First-principles data

We ran r2SCAN meta-GGA on a (001)-oriented NaSb surface [P2_1/c, #14] (slab thickness = 5.5 Å) and found that its surface energy is 0.22 J/m². When the (11-20) surface of HgGeNAs [P3m1] (5.8 Å film) is calculated with PBEsol+D3(BJ) (remark: doubtful: it includes the strain energy of another functional's geometry), the surface energy is 0.80 J/m². When a (110)-oriented AlTi surface [Pmmm, #47] (slab thickness = 4.7 Å) is calculated with DFT (PBEsol), the surface energy is 1.55 J/m². We ran DFT (PBEsol) on a (001)-oriented fcc Yb surface (slab thickness = 10.7 Å) (remark: doubtful: it includes the strain energy of another functional's geometry) and found that its surface energy is 0.64 J/m². We ran DFT (PBEsol) on a (100)-oriented Ge2NiPt surface [Pmn2_1, #31] (slab thickness = 7.2 Å) and found that its surface energy is 1.50 J/m². When a (110)-oriented Ge2NiPd surface [Pmm2, #25] (slab thickness = 9.7 Å) is calculated with PET-OMat-S (machine-learned potential), the surface energy is 0.61 J/m². We ran DFT (PBE) on a (110)-oriented Al2Ru surface [Fm-3m, #225] (slab thickness = 12.2 Å) (remark: doubtful: it includes the strain energy of another functional's geometry) and found that its surface energy is 1.45 J/m². When a (110)-oriented ordered Mg0.5Zn0.5O surface [P4/mmm, #123] (slab thickness = 4.3 Å) is calculated with DFT (PBEsol) (remark: doubtful: it includes the strain energy of another functional's geometry), the surface energy is 0.92 J/m². We ran r2SCAN meta-GGA on a (001)-oriented rock-salt AsLa surface (slab thickness = 9.3 Å) and found that its surface energy is 0.64 J/m². When a (111)-oriented antifluorite Li2O surface (slab thickness = 15.9 Å) is calculated with MACE-MPA-0 (machine-learned potential), the surface energy is 0.43 J/m². We ran DFT-LDA on a (100)-oriented CuSe2 surface [Pnnm, #58] (slab thickness = 9.9 Å) and found that its surface energy is 0.66 J/m². When a (100)-oriented Si4TaW surface [Cmmm, #65] (slab thickness = 6.9 Å) is calculated with DFT-LDA (remark: doubtful: it includes the strain energy of another functional's geometry), the surface energy is 2.57 J/m². We ran rigid-ion Morse (force field) on a (100)-oriented GeO4Zr surface [Cmmm, #65] (slab thickness = 13.2 Å) and found that its surface energy is 2.29 J/m². When the (001) surface of rock-salt ZrN [Fm-3m] (20.5 Å film) is calculated with optB86b-vdW (remark: doubtful: it includes the strain energy of another functional's geometry), the surface energy is 1.79 J/m². We ran PET-OMat-S (machine-learned potential) on a (11-20)-oriented hexagonal close-packed Ag surface (slab thickness = 4.3 Å) and found that its surface energy is 0.85 J/m². When Ag (phase not stated) is measured, the mean surface energy is 1.12 J/m² (at melting point). We ran DFT (PBEsol) on a (100)-oriented rutile O2Sn surface (slab thickness = 11.9 Å) and found that its surface energy is 1.29 J/m². When a (001)-oriented orthorhombic GeRh surface (slab thickness = 13.0 Å) is calculated with PW91 (remark: doubtful: it includes the strain energy of another functional's geometry), the surface energy is 1.55 J/m². We ran SevenNet-l3i5 (machine-learned potential) on the (010) surface of MoSi2C3 [Imm2] (4.8 Å film) and found that its surface energy is 1.82 J/m². We ran DFT-LDA on a (110)-oriented PbSnTe2 surface [P4/mmm, #123] (slab thickness = 12.7 Å) (remark: doubtful: it includes the strain energy of another functional's geometry) and found that its surface energy is 0.26 J/m². We ran DFT (PBEsol) on a (001)-oriented Si2Zr surface [Cmcm, #63] (slab thickness = 3.7 Å) and found that its surface energy is 1.81 J/m². When a (100)-oriented Hg3SeTe2 surface [I-4m2, #119] (slab thickness = 6.8 Å) is calculated with DFT (PBEsol), the surface energy is 0.20 J/m². We ran PET-OMAD-S (machine-learned potential) on a (100)-oriented AlAs2Ga2Sb surface [Pmn2_1, #31] (slab thickness = 6.2 Å) and found that its surface energy is 0.64 J/m². When a (010)-oriented Al3AsPSb surface [Cm, #8] (slab thickness = 6.1 Å) is calculated with r2SCAN meta-GGA (remark: doubtful: it includes the strain energy of another functional's geometry), the surface energy is 0.84 J/m². When the (11-20) surface of rhombohedral Al4C3 [R-3m] (6.7 Å film) is calculated with DFT (PBEsol), the surface energy is 1.95 J/m². We ran DFT (PBE) on a (100)-oriented t-HfO2 surface (slab thickness = 12.6 Å) and found that its surface energy is 1.27 J/m². We ran DFT (PBEsol) on a (10-10)-oriented N6NbTa5 surface [P-62m, #189] (slab thickness = 9.0 Å) and found that its surface energy is 3.54 J/m². We ran DFT (PBEsol) on a (101)-oriented Fe2LaP2 surface [I4/mmm, #139] (slab thickness = 10.7 Å) (remark: doubtful) and found that its surface energy is 1.91 J/m². We ran DFT (PBEsol) on a (100)-oriented LaNi2Si2 surface [I4/mmm, #139] (slab thickness = 8.2 Å) and found that its surface energy is 1.61 J/m². We ran PET-OMat-S (machine-learned potential) on the (010) surface of CuInSeS [Cc] (4.0 Å film) and found that its surface energy is 0.29 J/m². We ran r2SCAN+SOC on a (110)-oriented NaCl-type STh surface (slab thickness = 8.0 Å) (remark: doubtful: it includes the strain energy of another functional's geometry) and found that its surface energy is 1.34 J/m². We ran DFT-LDA on a (100)-oriented BiGaIrNi surface [Pmn2_1, #31] (slab thickness = 7.8 Å) (remark: doubtful: it includes the strain energy of another functional's geometry) and found that its surface energy is 1.19 J/m². We ran PBEsol+D3 on the (010) surface of CdHg2Zn3Se6 [Cm] (12.7 Å film) (remark: doubtful: it includes the strain energy of another functional's geometry) and found that its surface energy is 0.45 J/m².